## cubic Pb3Y [Pm-3m, no. 221], r2SCAN structure
HSE06 hybrid DFT results
mean Fermi velocity: 10.9 ×10⁵ m/s

## CH3C(CH)CHC(CH2)CH2* + O* -> CH3C(C)CHC(CH2)CH2* + OH* on Ru (10-15)
harmonic transition-state theory on r²SCAN+rVV10//rev-vdW-DF2 results
remark: the same calculation in rev-vdW-DF2 missed its lab check on barriers
log10 of the forward rate constant in s⁻¹ (200 °C, per site at unit coverages): 2.7
log10 of the forward rate constant in s⁻¹ (300 °C, per site at unit coverages): 4.5
log10 of the forward rate constant in s⁻¹ (400 °C, per site at unit coverages): 5.8
log10 of the backward rate constant in s⁻¹ (300 °C, per site at unit coverages): 0.4

## bond-switching model of amorphous SiO2 at normal density, reaction Si-O + HF → Si-F + H-O of one molecule with one Si-O bond, at one 1.64 Å bond picked for a low product, with the attacked Si bonded to 4 O, and the leaving O to 2 Si at an angle of 143° to the bond
transition-state theory on r²SCAN+rVV10 results
remark: not checked against measurements; the glass is a bond-switching model; no tunnelling or back reaction
log10 of the prefactor in s⁻¹ (including the zero-point term, 900 °C): 11.6

## one Co adatom on strained Mo(110) (εxx = εyy = +3%)
DFT (PBEsol) results
remark: the same calculation in r2SCAN+rVV10 missed its lab check on metal adatoms; functionals disagree on its spin
adsorption energy from the free atom (negative if bound): -5.259 eV

## In(NMe2)3 adsorbed on fluorinated bixbyite In2O3(111), with 10.1 F per nm², coverage 0.56 per nm², intact
HSE06-D3//r²SCAN+rVV10 results
remark: not checked against measurements; the gap nearly closes, so it's sensitive to the cell and method; one of several forms of this termination; counts from the monomer, though the vapour can be largely dimers; a bond of the surface opens
adsorption energy (negative if bound): -3.84 eV

## ZnInGaO4 [R3m], P on In's site, ordered model, charge +2
HSE06 hybrid DFT results
remark: its small supercell probably lowers the symmetry
on-site force constant of P (softest direction): 24.1 eV/Å²
on-site force constant of P (intermediate direction): 27.6 eV/Å²
on-site force constant of P (stiffest direction): 27.8 eV/Å²

## t-ZrO2 (001) slab in vacuum (P42/nmc, 6 cation layers), indexed on a 3.6 × 3.6 × 5.2 Å cell, with 2 × (O replaced by NH) on each face per 26 Å² cell
r²SCAN+rVV10 results
remark: the same calculation in HSE06 missed its lab check; sensitive to the arrangement of H; the k-mesh can miss a band edge
ionisation energy (from the bulk band edge, mean of both faces): 6.16 eV

## Al adatom on Al-terminated D513 Ni2Al3(0001), ideal cut, lowest-energy termination
RPBE results
remark: not checked against measurements; this ideal face wouldn't be stable in equilibrium
effective formation energy (against the bulk, stoichiometric crystal at 300 °C): -0.03 eV

## substrate-free HfO2 film 6 cation layers thick, cut parallel to the (100) plane of the non-polar Pbcn crystal, indexed on a 4.9 × 5.7 × 5.2 Å cell, with 1 × (O replaced by NH) on each face per 30 Å² cell
r²SCAN+rVV10 results
remark: not checked against measurements; sensitive to the arrangement of H; the k-mesh can miss a band edge
electron affinity (from the bulk band edge, mean of both faces): 1.54 eV

## reaction Mo((CH3)3CN)2(N(CH3)2)2* → Mo((CH3)3CN)2(N(CH3)2)* + N(CH3)2* on Mo/N-terminated β-Mo2N(001)
harmonic transition-state theory on rev-vdW-DF2 results
remark: this method missed its lab check on barriers; the program warned about an electronic state
log10 of the forward rate constant in s⁻¹ (200 °C): 5.7
log10 of the forward rate constant in s⁻¹ (300 °C): 7.1
log10 of the forward rate constant in s⁻¹ (400 °C): 8.1
log10 of the backward rate constant in s⁻¹ (300 °C, per site at unit coverages): 4.7
log10 of the reaction probability per collision from the gas (300 °C): 0.0

## 6-atom Ru nucleus on an Ag(111) substrate, lowest form found, unreacted with the surface
r²SCAN+rVV10 results
remark: this method missed its lab check
binding energy per atom against isolated adatoms (positive if bound): 1.76 eV
energy per atom relative to the bulk metal: 2.23 eV
binding energy per atom against free atoms (positive if bound): 4.44 eV
energy to split into adsorbed clusters of 4 and 2 atoms: 2.59 eV
energy to split into adsorbed clusters of 3 and 3 atoms: 2.77 eV

## surface dissociation step Ti(NH3)I3* + * → Ti(NH2)I3* + H* on N/Ti-terminated TiN(100)
rev-vdW-DF2 results
remark: this method puts whole depositions too far uphill
reaction energy (each species adsorbed separately): -0.52 eV

## cubic W (tungsten) [Im-3m, no. 229], O_i migration
PBEsol on rescaled r²SCAN geometries results
remark: the same calculation in r2SCAN missed its lab check on diffusivities
migration barrier for diffusion in three dimensions (without zero-point energy): 0.15 eV
migration barrier for diffusion in three dimensions (with zero-point energy from r2SCAN): 0.12 eV

## amorphous 3:1:2 indium-gallium-zinc oxide, O atom (bonded to 2 In and 2 Zn; 2.77 Å from the defect) at an O vacancy holding two H (charge 0; as two H on metals; the missing O was bonded to 4 In; nearest metals In at 1.9 Å, In at 2.2 Å, In at 2.4 Å, In at 2.4 Å and Ga at 3.4 Å)
LAK on r²SCAN geometries results
remark: such values missed their lab check; a learned potential made the glass
quadrupole coupling C_Q of ¹⁷O: -1.72 MHz

## amorphous In-Ga oxide (In:Ga = 1:5), metal atom (of those within 4 Å) whose 1s level changes most at an O vacancy (charge +2)
HSE06 ΔSCF on r²SCAN geometries results
remark: not checked against measurements; a learned potential made the glass; some sites include a lasting rearrangement of the glass
scatter (1σ) of the core-level Ga 2p binding-energy shift (over 6 sites where that is Ga): 0.29 eV

## amorphous 5:1:3 indium-gallium-zinc oxide, metal atom (of those within 4 Å) whose 1s level changes most at interstitial H (charge +1)
r2SCAN meta-GGA results
remark: such values missed their lab check, which had only other elements; a learned potential made the glass; some sites include a lasting rearrangement of the glass
size of the quadrupole coupling C_Q of ¹¹⁵In (mean over 8 sites where that is In): 218 MHz
size of the quadrupole coupling C_Q of ¹¹⁵In (lowest of 8 sites where that is In): 78 MHz
size of the quadrupole coupling C_Q of ¹¹⁵In (highest of 8 sites where that is In): 360 MHz
scatter (1σ) of the size of the quadrupole coupling C_Q of ¹¹⁵In (over 8 sites where that is In): 101 MHz
size of the quadrupole coupling C_Q of ¹¹⁵In (mean over the 5 sites where it's bonded to 5 O): 281 MHz
size of the quadrupole coupling C_Q of ¹¹⁵In (mean over the 3 sites where it's bonded to 6 O): 113 MHz

## product complex (PC) for HfF4 + HI → HfF3I + HF (protolysis, gas phase), singlet
PBE0-D3(BJ)//ωB97X-D3(BJ) results
remark: not checked against measurements
enthalpy at 298 K relative to the separated reactants: -3.2 kJ/mol

## gas-phase dissociative electron attachment e⁻ + AsH2(OiPr) → AsH2 + OiPr⁻
B2GP-PLYP-D3(BJ)//ωB97X-D3(BJ) results
remark: not checked against measurements
thermochemical threshold energy at 0 K: 1.12 eV

## hexagonal WC (tungsten carbide) [P-6m2, no. 187], neutral W vacancy
optB86b-vdW on r²SCAN geometries results
remark: not checked against measurements
formation energy (against bulk W): 6.54 eV

## amorphous 4:1:1 indium-gallium-zinc oxide, Ga atom (bonded to 4 O at 1.82 to 1.92 Å), defect-free, quenched sample 3
LAK on r²SCAN geometries results
remark: such values missed their lab check; a learned potential made the glass
quadrupole coupling C_Q of ⁷¹Ga: -13.6 MHz

## the gas-phase reaction Fe(CO)4(thf) → Fe(CO)4 + THF, thf: tetrahydrofuran
a collision-limit estimate on ωB97M-V//PBE0-D3(BJ) results
remark: not checked against measurements; unsure, as CCSD(T) disagrees; a ground state's spin is unsure; at the collision or kT/h limit
log10 of an upper bound on the high-pressure rate constant in s⁻¹ (300 °C): 13.1
log10 of an upper bound on the high-pressure rate constant in s⁻¹ (400 °C): 13.1

## Si dangling-bond defect of the N_2O≡Si type near the interface of Si4O5N2 on Si(001), 1.9 Å into the amorphous Si4O5N2 from interface 1, total charge 0, reaction: Si-H + HCl → Si-Cl + H2
HISS results
remark: one path at one site in one model; not checked against measurements
energy of the initial state relative to the neutral passivated site alone and HCl in the gas: -0.02 eV
energy of the transition state relative to the neutral passivated site alone and HCl in the gas: 2.02 eV
energy of the final state relative to the neutral passivated site alone and HCl in the gas: -0.26 eV
reaction energy from separated reactants to separated products: -0.27 eV

## dissociative attachment process e + SnF3(NH2) → F + SnF2(NH2)⁻ in the gas phase
B2GP-PLYP-D3(BJ)//ωB97X-D3(BJ) results
remark: not checked against measurements
thermochemical threshold energy at 0 K: 1.36 eV

## gas-phase reaction AlH2F → AlH + HF
CCSD(T)//PBE0-D3(BJ) results
remark: not checked against measurements
reaction enthalpy at 298 K: 297.0 kJ/mol